crystal & space group & system & method & remark & surface energy γ [J m⁻²] \\
\hline
zinc-blende AlP & F-43m & (110) surface, 5.8 Å film & r2SCAN+rVV10 & - & 1.23 \\
ordered Mg$_{0.4}$Cd$_{0.4}$Hg$_{0.2}$Te$_{0.2}$Se$_{0.8}$ & C2, no. 5 & (1 0 0) facet, film thickness 4.8 Å & optB88-vdW & doubtful: it includes the strain energy of another functional's geometry & 0.69 \\
CSi$_{2}$ & C2/m, no. 12 & (0 1 0) facet, film thickness 4.8 Å & PET-OMAD-S (machine-learned potential) & - & 1.57 \\
ordered PtGe$_{0.5}$Si$_{0.5}$ & Pmn2$_{1}$, no. 31 & (1 0 0) facet, film thickness 7.3 Å & SevenNet-0 (machine-learned potential) & - & 0.87 \\
Al$_{3}$AuCo & P3m1, no. 156 & (11$\bar{2}$0) facet, film thickness 6.1 Å & PET-OMat-S (machine-learned potential) & - & 1.32 \\
pyrite-type PtP$_{2}$ & - & (0 0 1) facet, film thickness 8.5 Å & PET-OMAD-S (machine-learned potential) & - & 1.53 \\
WHfN$_{2}$ & P$\bar{6}$m2, no. 187 & (11$\bar{2}$0) facet, film thickness 4.4 Å & PET-OMat-S (machine-learned potential) & - & 2.03 \\
YScAlN3 & C2/m & (100) surface, 14.4 Å film & PBE & - & 2.07 \\